DFT results

ωB97M-V/SMD//B3LYP-D4 run on first transition state for Mo–O bond cleavage in MoO2(OH)-OMoO2OH (MoO3 cluster model) by HF in water, 1 further explicit water, etchant at 1 mol/L, a path on which the metal first binds the new group; at this point: Mo-F forms and H transfer finished: WBI of the Mo–O bond to the leaving group = 0.76, central Mo atomic charge (IAO) = 1.95 e, partial charge on the leaving oxygen from intrinsic atomic orbital analysis = -0.79 e
ωB97M-V/SMD//B3LYP-D4 run on transition state for cleaving the Mo-O bond of the MoO2(OH)-OMoO2OH cluster model of MoO3 with water in aqueous solution, 6 further explicit waters, in pure water, hydrolysis; at this point: Mo-O breaks finished: WBI of the Mo–O bond to the leaving group = 0.04, central Mo atomic charge (IAO) = 1.92 e, partial charge on the leaving oxygen from intrinsic atomic orbital analysis = -0.83 e